DFT results

The 119Sn nuclear gamma resonance (NGR) spectrum of orthorhombic Sn₅Cu₆Yb₃ in Immm was studied in r2SCAN, where its average isomer shift relative to CaSnO₃ or SnO₂ equals 1.79 mm/s.